Calculations on BaPdV2O8 [P-3] (at 600 K) with DFT (r2SCAN) yield a cubic anharmonic force as a percentage of the harmonic force at classical thermal displacements of 21, a percent 4-phonon contribution to τ⁻¹ of heat-carrying phonons of 20 and an off-diagonal contribution to lattice thermal conductivity in percent of 31.